{"compound": "clean Si(001)-(2×1) with one top-layer Sn neighbour that is not bonded to the reaction site, at the nearest like site", "system": "reaction GeH4(g) → GeH3* + H* (dissociative adsorption) at the two atoms of one dimer (bare Si and bare Si), in-plane supercell area 2.36 nm²", "method": "transition-state theory on rev-vdW-DF2//r²SCAN+rVV10", "remark": "r2SCAN+rVV10 missed its lab check on barriers", "log₁₀ of the first-order rate constant for reaction from the adsorbed state, in s⁻¹, at 800 °C": 10.5, "log₁₀ of the first-order rate constant for reaction from the adsorbed state, in s⁻¹, at 1000 °C": 10.7}
{"compound": "otherwise clean Si0.75Ge0.25(001)(2×1)", "system": "reaction Cl* + H* → HCl(g) (recombinative desorption) at the two atoms of one dimer (Si-Cl and Si-H), in-plane supercell area 2.41 nm²", "method": "transition-state theory on RPBE//r²SCAN+rVV10", "remark": "r2SCAN+rVV10 missed its lab check on barriers; a higher saddle may lie on the way; one random arrangement of the alloy; the products lie above the transition state; the saddle may be that of another motion; the surface rearranged as it relaxed", "log10 k (k in s⁻¹) at 400 °C": -2.6, "log10 k (k in s⁻¹) at 600 °C": 1.3, "log10 k (k in s⁻¹) at 800 °C": 3.8, "log10 k (k in s⁻¹) at 1000 °C": 5.5}
{"compound": "fluorinated beta-Ga2O3(010), 11.6 F/nm²", "system": "ligand transfer F* + TiCl4 → Cl* + TiFCl3, which hands Cl to a top Ga atom (originally bonded to 3 F and 2 O), 1.37 nm² slab cell", "method": "transition-state theory on r²SCAN+rVV10", "remark": "this method missed its lab check on barriers; a higher saddle may lie on the way; a lower path may exist; the products lie above the transition state; the saddle may be that of another motion; the surface is metastable, as it has a lower form", "log10 of the first-order rate constant in s⁻¹ for reaction of the adsorbed reactant at 150 °C": 6.3, "log10 of the first-order rate constant in s⁻¹ for reaction of the adsorbed reactant at 250 °C": 7.5, "log10 of the first-order rate constant in s⁻¹ for reaction of the adsorbed reactant at 350 °C": 8.3}
{"compound": "Cl-covered W(110) (0.9 Cl atoms per nm² on the terrace)", "system": "etch step *WO2Cl + *Cl → WO2Cl2(g) (the W is an adatom, and takes Cl from the terrace), 1.13 nm² slab cell", "method": "transition-state theory on RPBE//r²SCAN+rVV10", "remark": "not checked against measurements; a higher saddle may lie on the way; the products lie above the transition state", "log10 of the rate coefficient in s⁻¹ for crossing the activation barrier from an intermediate, 25 °C": -3.9, "log10 of the rate coefficient in s⁻¹ for crossing the activation barrier from an intermediate, 250 °C": 3.3, "log10 of the rate coefficient in s⁻¹ for crossing the activation barrier from an intermediate, 600 °C": 7.1}
{"compound": "stepped 4H-SiC(000-1) surface with bilayer steps, H-terminated except at the reaction site", "system": "reaction F* + H* → HF(g) (recombinative desorption) at an atom of a step's edge and the lower terrace's nearest (Si-F and C-H), in-plane supercell area 2.62 nm²", "method": "transition-state theory on HSE06-D3(BJ)//r²SCAN+rVV10", "remark": "r2SCAN+rVV10 missed its lab check on barriers; a state with two lone dangling bonds may have a lower, spin-polarized form; the products lie above the transition state; the saddle may be that of another motion", "log10 k (k in s⁻¹) at 1100 °C": -3.4, "log10 k (k in s⁻¹) at 1350 °C": -0.7, "log10 k (k in s⁻¹) at 1600 °C": 1.3}
{"compound": "clean anatase TiO2 (101) slab", "system": "ligand transfer O* + Hacac → O-H* + acac*, which hands acac to a top Ti atom (originally bonded to 5 O), 1.55 nm² slab cell", "method": "transition-state theory on rev-vdW-DF2//r²SCAN+rVV10", "remark": "not checked against measurements; a lower path may exist", "log10 of the first-order rate constant in s⁻¹ for reaction of the adsorbed reactant at 150 °C": 10.1, "log10 of the first-order rate constant in s⁻¹ for reaction of the adsorbed reactant at 250 °C": 10.6, "log10 of the first-order rate constant in s⁻¹ for reaction of the adsorbed reactant at 350 °C": 11.0}
{"compound": "amorphous form of AlOF", "system": "ligand transfer F* + Hacac → acac* + HF, which hands acac to a top Al atom (originally bonded to 4 F and 2 O), 1.39 nm² slab cell", "method": "transition-state theory on r²SCAN+rVV10", "remark": "this method missed its lab check on barriers; a higher saddle may lie on the way; a lower path may exist; one site of one small amorphous model; the barrier may be largely the molecule's release from another site; the starting site has a lower form", "log10 of the first-order rate constant in s⁻¹ for reaction of the adsorbed reactant at 150 °C": -10.9, "log10 of the first-order rate constant in s⁻¹ for reaction of the adsorbed reactant at 250 °C": -6.4, "log10 of the first-order rate constant in s⁻¹ for reaction of the adsorbed reactant at 350 °C": -3.3}
{"compound": "Si(100)-(2×1), with one H on each dimer atom", "system": "etch step (*Si)2SiF2 + HF(g) + H2O(g) → (*Si)SiF3 + *SiH + H2O(g) (HF breaking the Si-Si back bond, with H2O as the proton's relay; once the site has reacted with 1 HF), 1.18 nm² cell", "method": "transition-state theory on r²SCAN+rVV10", "remark": "this method missed its lab check on barriers", "log10 of the first-order rate constant in s⁻¹ for reaction of the adsorbed reactant at 25 °C": -7.9, "log10 of the first-order rate constant in s⁻¹ for reaction of the adsorbed reactant at 250 °C": 0.1, "log10 of the first-order rate constant in s⁻¹ for reaction of the adsorbed reactant at 600 °C": 4.4}
{"compound": "clean (111) surface of Cu", "system": "reaction BCl3 → BCl2* + Cl* (dissociative adsorption), in-plane supercell area 0.88 nm²", "method": "transition-state theory on r²SCAN+rVV10", "remark": "this method missed its lab check on barriers", "log₁₀ of the first-order rate constant for reaction from the adsorbed state, in s⁻¹, at 100 °C": 11.0, "log₁₀ of the first-order rate constant for reaction from the adsorbed state, in s⁻¹, at 200 °C": 11.4, "log₁₀ of the first-order rate constant for reaction from the adsorbed state, in s⁻¹, at 300 °C": 11.7, "log₁₀ of the first-order rate constant for reaction from the adsorbed state, in s⁻¹, at 400 °C": 11.9}
{"compound": "otherwise clean Si0.5Ge0.5(001)(2×1)", "system": "reaction H* + H* → H2(g) (recombinative desorption) at neighbouring atoms of two dimers in one row (Si-H and Si-H), in-plane supercell area 2.46 nm²", "method": "transition-state theory on rev-vdW-DF2//r²SCAN+rVV10", "remark": "r2SCAN+rVV10 missed its lab check on barriers; one random arrangement of the alloy", "log10 k (k in s⁻¹) at 400 °C": 0.4, "log10 k (k in s⁻¹) at 600 °C": 3.4, "log10 k (k in s⁻¹) at 800 °C": 5.3, "log10 k (k in s⁻¹) at 1000 °C": 6.6}
{"compound": "H-covered GaN(0001), strained by +3.0% in its plane", "system": "reaction H* + H* → H2(g) (recombinative desorption) at two neighbouring top atoms (Ga-H and Ga-H), three-quarters of the surface atoms H-terminated, A = 1.11 nm² per cell", "method": "transition-state theory on RPBE//r²SCAN+rVV10", "remark": "r2SCAN+rVV10 missed its lab check on barriers", "log10 k (k in s⁻¹) at 700 °C": 3.2, "log10 k (k in s⁻¹) at 900 °C": 5.2, "log10 k (k in s⁻¹) at 1100 °C": 6.6}
{"compound": "silanol-terminated SiO2(101) in the α-cristobalite structure, α_OH = 4.9 OH/nm² (single silanols only)", "system": "reaction O-GaEt2* + NH3 → O-GaEt(NH2)* + C2H6 (co-reactant's ligand exchange; following O-H* + GaEt3 → O-GaEt2* + C2H6; the grafted Ga is bonded to one O and one OH of the surface), in-plane supercell area 1.63 nm²", "method": "transition-state theory on rev-vdW-DF2//r²SCAN+rVV10", "remark": "r2SCAN+rVV10 missed its lab check on barriers", "log₁₀ of the first-order rate constant for reaction from the adsorbed state, in s⁻¹, at 400 °C": 4.3}
{"compound": "amorphous Si3N4 with 4.3 NH2 and 4.3 NH per nm²", "system": "reaction N-H* + Hf(NMe2)4 → N-Hf(NMe2)3* + HNMe2 (first ligand exchange), in-plane supercell area 1.16 nm²", "method": "transition-state theory on ωB97M-V//r²SCAN+rVV10", "remark": "r2SCAN+rVV10 missed its lab check on barriers; a more strongly bound state lies off this path; its edge-sharing tetrahedra may be unusually reactive; one patch of a glass that a learned potential made", "log₁₀ of the first-order rate constant for reaction from the adsorbed state, in s⁻¹, at 100 °C": 7.1, "log₁₀ of the first-order rate constant for reaction from the adsorbed state, in s⁻¹, at 200 °C": 8.2, "log₁₀ of the first-order rate constant for reaction from the adsorbed state, in s⁻¹, at 300 °C": 8.9, "log₁₀ of the first-order rate constant for reaction from the adsorbed state, in s⁻¹, at 400 °C": 9.5}
{"compound": "H-covered AlN(0001) surface", "system": "reaction GaCH3(g) + H* → GaH(CH3)* (insertion in a surface bond) at a surface Al atom, three-quarters of the surface atoms H-terminated, A = 1.00 nm² per cell", "method": "transition-state theory on r²SCAN+rVV10", "remark": "not checked against measurements; the saddle may be that of another motion", "log₁₀ of the first-order rate constant for reaction from the adsorbed state, in s⁻¹, at 1100 °C": 7.6, "log₁₀ of the first-order rate constant for reaction from the adsorbed state, in s⁻¹, at 1350 °C": 8.4, "log₁₀ of the first-order rate constant for reaction from the adsorbed state, in s⁻¹, at 1600 °C": 9.0}
{"compound": "clean Si(001)-(2×1) surface", "system": "reaction Si2H6(g) → Si2H5* + H* (dissociative adsorption; Si2H5 goes to the Si atom and H to the As atom) at the two atoms of one dimer (bare Si and bare As), in-plane supercell area 2.36 nm²", "method": "transition-state theory on HSE06-D3(BJ)//r²SCAN+rVV10", "remark": "r2SCAN+rVV10 missed its lab check on barriers; a lower path may exist; its electronic state is in doubt", "log₁₀ of the first-order rate constant for reaction from the adsorbed state, in s⁻¹, at 800 °C": 7.2, "log₁₀ of the first-order rate constant for reaction from the adsorbed state, in s⁻¹, at 1000 °C": 8.0}
{"compound": "hydroxylated α-Al2O3(0001), with 15.3 bridging OH per nm²", "system": "etch step *Al + *OH + HF(g) + NH3(g) → *Al-F + H2O(g) + NH3(g) (HF turning OH into H2O, with NH3 as the proton's relay), 1.37 nm² cell", "method": "transition-state theory on r²SCAN+rVV10", "remark": "not checked against measurements; a lower path may exist; a surface atom is also pulled from its site; the products lie above the transition state", "log10 of the first-order rate constant in s⁻¹ for reaction of the adsorbed reactant at 25 °C": -16.5, "log10 of the first-order rate constant in s⁻¹ for reaction of the adsorbed reactant at 250 °C": -4.5, "log10 of the first-order rate constant in s⁻¹ for reaction of the adsorbed reactant at 600 °C": 1.9}